Simulation summary

O diffusion along the Σ7 (321)[-111] symmetric tilt grain boundary in fcc Rh by PBEsol (remark: the same calculation in r2SCAN missed its lab check) -> segregation energy from its most stable site in bulk Rh (negative if bound) -1.22 eV